Calculated properties

PBEsol run on Al2Lu (Fd-3m), Al lattice sites left vacant at random, defect-to-lattice-site ratio 5.9:100, corresponding to 9% of the aluminum positions finished: typical distance from Lu to the nearest Lu = 3.27 Å, typical distance from Lu to the nearest Al = 3.14 Å, typical distance from Al to the nearest Al = 2.69 Å